{"compound": "Ca2MoO5", "space_group": "I4mm", "method": "r2SCAN+rVV10", "remark": "doubtful: two programs disagree under rev-vdW-DF2", "lattice constant c [Å]": 7.578}
{"compound": "BaWO4", "space_group": "C2/c", "system": "Si_O, 1 in 16", "method": "DFT-HSE06", "remark": "doubtful: the cells may differ in a second way, such as a distortion that only some of them made, so their differences needn't come from the stated change", "lattice constant c [Å]": 13.24, "mean distance from the doped site to its nearest neighbour [Å]": 2.389, "change in volume per atom [%]": 6.782}
{"compound": "keatite (SiO2)", "space_group": "P4_32_12", "method": "DFT-r2SCAN", "remark": "doubtful", "lattice constant c [Å]": 8.854, "observed": "a = 7.464, c = 8.62 Å (keatite)"}
{"compound": "ZnPI", "space_group": "P2_1/m", "method": "rev-vdW-DF2", "remark": "doubtful", "lattice constant c [Å]": 10.68}
{"compound": "RhPt4Pd7", "space_group": "P-3m1", "system": "Au_Pt (site 2 of 2), 8.33% Au", "method": "DFT-r2SCAN", "remark": "doubtful: differences from other cells or methods may come from unequal k-meshes, smearings or other settings", "lattice constant c [Å]": 27.19}
{"compound": "trigonal silver fulminate (AgNCO)", "space_group": "R-3", "system": "Cu_Ag, 1 in 6", "method": "DFT-r2SCAN", "lattice constant c [Å]": 5.647, "mean distance from the doped site to its 2 nearest neighbours [Å]": 1.904, "change in volume per atom [%]": -4.059}
{"compound": "Pd6CuIn", "space_group": "P4/mmm", "system": "Zn substituting for Pd (next to 2 Cu, 2 In and 8 Pd), 1 in 24", "method": "DFT-r2SCAN", "lattice constant c [Å]": 7.866, "mean distance from the doped site to its 12 nearest neighbours [Å]": 2.743, "change in volume per atom [%]": -0.198}
{"compound": "PtCuAl6", "space_group": "Pmmm", "system": "Au_Pt, 25% Au", "method": "DFT-r2SCAN", "lattice constant c [Å]": 7.685, "mean distance from the doped site to its 12 nearest neighbours [Å]": 2.733, "change in volume per atom [%]": 0.680}